First-principles data

Q: What does PBEsol give for InGaAlP3 [P3m1] (-2% biaxial strain in the (0001) plane)?
A: The calculated band gap is 1.03 eV.

Task: estimate the GW (G0W0 from LDA) result for ordered K0.5Na0.5HS [Pm].
Answer: calculated band gap 4.93 eV

Task: estimate the WC result for wurtzite GaAs [P63mc].
Answer: calculated band gap 0.38 eV
In the lab, GaAs (cubic, F-43m) shows a band gap of 1.42 eV (direct).

Task: estimate the PBE+D3(BJ) result for CuAl2 [I4/mmm].
Answer: calculated band gap 0.00 eV
Measurements on CuAl2 (CuAl2 type, I4/mcm) find a band gap of 0 eV (a metal, no gap).

Q: What does PBEsol give for Ge3SiC [R3m]?
A: The calculated band gap is 0.00 eV.

Q: What does PBEsol give for VIrSi2 [Pmc21] (-3% biaxial strain in the (001) plane)?
A: The calculated band gap is 0.00 eV.

Task: estimate the optB88-vdW result for CrO3 [Ama2] (+3% uniaxial strain along [100], other dimensions held).
Answer: calculated band gap 1.86 eV
In the lab, unstrained CrO3 (Ama2) shows an optical gap of 2.0 eV (crystalline).

Q: What does r2SCAN0 give for Sr2TiPbO6 [Fm-3m] (on the lattice of Ba2TiPbO6)?
A: The calculated band gap is 3.59 eV.

Q: What does HSE06 give for ordered PbZr0.5Ti0.5O3 [P4mm]?
A: The calculated band gap is 3.69 eV.

Task: estimate the PBEsol result for Nb5CN4 [P-6m2].
Answer: calculated band gap 0.00 eV

Q: What does PBE give for KTaO2S [P4/mmm]?
A: The calculated band gap is 0.85 eV.

Q: What does r2SCAN+rVV10 give for PbCdTe2 [R-3m] (+1.5% biaxial strain in the (0001) plane)?
A: The calculated band gap is 0.00 eV.